HSE06 predicts that a pair of C-on-S defects facing each other across a suspended 2H-MoS₂ monolayer (remark: not checked against measurements) has a formation energy when neutral (from graphite and α-S) of 7.50 eV.
r2SCAN+rVV10 predicts that free-standing 2H-WS₂ monolayer with Zr at the S site (remark: not checked against measurements) has a formation energy when neutral (from hcp Zr and α-S) of 2.77 eV.